formula; system; method; remark; result
O vacancy with added N near the amorphous HfO2/amorphous In3GaZn2O8 interface; a-HfO2 side of interface 2, d = 0.0 Å; HSE06; "one site in one model; this method missed its lab check"; one third of the trace of the 14N hyperfine tensor A, atom with the most spin, charge state 0 24.6 MHz
near-interfacial V_O with a neighboring 2 O → 2 N substitution in the a-SiO2/a-InGaZnO4 stack (model 2); a-InGaZnO4 side of interface 1, d = 0.5 Å; HSE06; "one site in one model; this method missed its lab check"; one third of the trace of the 14N hyperfine tensor A, atom with the most spin, charge state +3 32.9 MHz
N-for-O substitution with H introduced near the bixbyite In2O3(001)/amorphous Al2O3 heterointerface; depth into In2O3 (bixbyite) from interface 1: 2.5 Å; HSE06; "one site in one model; the passivant doesn't stay bonded at the defect; its depth differs with its charge; this method missed its lab check"; one third of the trace of the 14N hyperfine tensor A, atom with the most spin, charge state +1 24.5 MHz
vacant O site with 2 N occupying 2 adjacent O sites, near the amorphous HfO2/amorphous In2O3 interface; a-In2O3 side of interface 1, d = 2.4 Å; HSE06; "one site in one model; this method missed its lab check"; one third of the trace of the 14N hyperfine tensor A, atom with the most spin, charge state +1 35.0 MHz
an O vacancy with 2 N in place of 2 O beside it near the interface of amorphous Al2O3 on amorphous InGaZnO4; 1.5 Å into the amorphous InGaZnO4 from interface 1; HSE06; "one site in one model; the defect moves or rebonds away from this site; this method missed its lab check"; one third of the trace of the 14N hyperfine tensor A, atom with the most spin, charge state +4 14.2 MHz
an O vacancy with added N near the interface of amorphous HfO2 on amorphous InGaZn4O7; 0.2 Å into the amorphous HfO2 from interface 1; HSE06; "one site in one model; this method missed its lab check"; one third of the trace of the 14N hyperfine tensor A, atom with the most spin, charge state +2 31.7 MHz
O vacancy with added N near the amorphous Al2O3/amorphous InGaZn4O7 interface; a-InGaZn4O7 side of interface 1, d = 2.2 Å; HSE06; "one site in one model; this method missed its lab check"; one third of the trace of the 14N hyperfine tensor A, atom with the most spin, charge state +2 41.7 MHz
an O vacancy with added N near the interface of orthorhombic Hf0.5Zr0.5O2(100) on amorphous SiO2; 0.7 Å into the orthorhombic Hf0.5Zr0.5O2 from interface 1; HSE06; "one site in one model; its depth differs with its charge; this method missed its lab check"; one third of the trace of the 14N hyperfine tensor A, atom with the most spin, charge state +4 45.2 MHz